Simulation summary

C14H12Cl2CuN4S2 in P21 by r2SCAN+rVV10 -> number of electrons in occupied 3d states per Cu atom 9.3, barycentre of the filled part of the Cu 3d band referenced to the valence band edge E_v -2.70 eV, number of electrons in occupied 2p states per C atom 2.7, barycentre of the filled part of the C 2p band referenced to the valence band edge E_v -5.09 eV, number of electrons in occupied 2p states per N atom 3.9, barycentre of the filled part of the N 2p band referenced to the valence band edge E_v -5.68 eV